At the RPBE level, the W_Si substitutional defect at the (101) twin boundary of MnP-type NiSi (0.99 solutes per nm² of boundary) (remark: not checked against measurements; a lower structure may exist) shows a minimum E_seg with respect to an equivalent bulk NiSi site (negative if bound) of -1.17 eV.